Computed values

crystal  symmetry  system  method  remark  net magnetization [Bohr magnetons per atom]
CoV  Pm-3m  -  HSE06  -  1.01
BaYbLuNiO₅  Imm2, No. 44  -  HSE06  4f moments left out  0.22
NiAu  -  (001) surface slab, about 14 Å thick, with Pd for the outermost Au  r2SCAN  -  0.46
Ag₂Cu₂TeO₆  -  (010) surface slab, about 9 Å thick (on the ordered crystal's own axes), with Zn for the outermost Cu  HSE06  -  0.09
Fe₅CoPd₃Pt  Pmm2, No. 25  -  r2SCAN  -  1.89
VSnS₄  P2/c, No. 13  -  rVV10  -  0.16
CoGe(100)  Pnma, No. 62  5.4 Å film  PBEsol  -  0.49
Ni2Ge3O8  C2/m  (100) surface, 9.4 Å film  r2SCAN+rVV10  -  0.31
CoCu2  P-6m2  -  PBEsol  -  0.51
Hf₄CrN₄  I4/m, No. 87  -  PBEsol  -  0.02
VCdI₄  C2/m, No. 12  nanosheet, 1 layer  HSE12s  -  0.50
Co₂Ni₃As₂  -  (010) surface slab, about 11 Å thick (on the ordered crystal's own axes), with Fe for the outermost Co  HSE06  -  0.76
Tm₂Pd₂In  P4/mbm, No. 127  -  r2SCAN  -  0.66
Ag₂Co₂TeO₆  C2/m, No. 12  -  EV93  -  0.55
Ca₂RhF₈(100)  C2/m, No. 12  9.0 Å film  HSE06  -  0.09
Mn7CrCo4Ge4  P-43m  -  MS-PBEl  doubtful  0.69